{"formula": "K2ThCu2S4", "sg": "C2/m", "xc": "r2SCAN", "remark": "doubtful", "mean electronic dielectric constant ε∞": 5.331, "isotropically averaged refractive index n(λ → ∞)": 2.309}
{"formula": "GeSiO4", "sg": "No. 65", "case": "P = 3 GPa", "xc": "rigid-ion Morse (force field)", "volume per atom [Å3/atom]": 8.8}
{"formula": "Zr3BN", "sg": "No. 155", "xc": "SevenNet-0 (machine-learned potential)", "c44 [GPa]": 59.72, "ν_VRH": 0.337, "polycrystalline longitudinal sound velocity [km s⁻¹]": 5.853, "transverse sound velocity vt of the polycrystalline aggregate [km s⁻¹]": 2.901, "θD^el [K]": 387.6}
{"formula": "InGa3P3Sb", "sg": "P3m1", "xc": "r2SCAN", "formation energy [eV per atom]": -0.34}
{"formula": "Ca4Bi2O", "sg": "I4/mmm", "xc": "vdW-DF-cx", "volume per atom [Å3/atom]": 26.0}
{"formula": "ScHfSnN", "sg": "P-6m2", "xc": "PBEsol", "computed band-gap energy [eV]": 0.00}
{"formula": "Sn3TiS6Se2", "sg": "No. 12", "xc": "r2SCAN", "volume per atom [Å3/atom]": 23.7}
{"formula": "CaMnRhP2 (calcium manganese rhodium phosphide)", "sg": "No. 119", "xc": "MACE-MPA-0 (machine-learned potential)", "formation energy [eV per atom]": -0.92}
{"formula": "Ti2PtNiCu2Al2", "sg": "P-4m2", "xc": "SCAN", "volume per atom [Å3/atom]": 13.3}
{"formula": "ZrS2 (zirconium(IV) sulfide)", "sg": "No. 166", "case": "+2% isotropic strain within the (0001) plane", "xc": "LDA", "computed Eg (direct) [eV]": 1.261}
{"formula": "MoGeSi", "sg": "No. 22", "xc": "SevenNet-l3i5 (machine-learned potential)", "G_VRH [GPa]": 62.51, "Hill-averaged Young's modulus [GPa]": 167.1, "ν_VRH": 0.336, "polycrystalline longitudinal sound velocity [km s⁻¹]": 5.840, "transverse sound velocity vt of the polycrystalline aggregate [km s⁻¹]": 2.900, "θD^el [K]": 396.1}
{"formula": "Ga3InAs2Sb2", "sg": "No. 38", "xc": "PBEsol", "θD^el [K]": 256.8}
{"formula": "Pt-Ga compound Pt3Ga", "sg": "No. 221", "case": "in the Pt3Sn lattice", "xc": "r2SCAN", "DOS near EF (about ±0.2 eV) [states/eV per atom]": 0.747, "Fermi-surface average of vF [10⁵ m/s]": 3.351}
{"formula": "LaY2ZrO", "sg": "P4/mmm", "xc": "PBEsol", "volume per atom [Å3/atom]": 22.7}
{"formula": "Nb3TaCN", "sg": "No. 8", "case": "in the TaMo3CN lattice", "xc": "HSEsol+SOC", "DOS near EF (about ±0.2 eV) [states/eV per atom]": 0.462}
{"formula": "CdGeBi2", "sg": "I-42d", "xc": "r2SCAN", "remark": "without LO-TO splitting", "top zone-centre optical mode [cm⁻¹]": 186}